formula, symmetry, system, theory, result
gallium mononitride, -, "Ag at the Ga position, defect charge 0, total spin 1, approximate point group Cs", DD-PBE0 on HSE06 geometries, net spin on all the Ag atoms 0.46 electrons; net spin on all the Ga atoms 0.01 electrons; net spin on all the N atoms 1.53 electrons
beta-Si3N4, P63/m, "Ag on Si's site, charge -2, spin 1/2, about Cs symmetry", r²SCAN on HSE06 geometries, net spin on all the Ag atoms 0.39 electrons; net spin on all the N atoms 0.57 electrons; net spin on all the Si atoms 0.03 electrons
monoclinic HfO2, P21/c, "Ag on Hf's site, charge -2, spin 1/2, about C1 symmetry", DD-PBE0 on HSE06 geometries, net spin on all the Ag atoms 0.53 electrons; net spin on all the Hf atoms 0.01 electrons; net spin on all the O atoms 0.46 electrons